According to r2SCAN+U, an orthorhombic BiMnGaO5(001) slab [Pbam] (half a layer of Bi2O2 termination above MnO2) has a local moment on the manganese atoms nearest the surface of 2.46 Bohr magnetons. At the DFT-r2SCAN level, a monoclinic KSi2P3(001) slab [C2/c] (P termination above K, from the bulk band edges) shows an EA of 3.26 eV.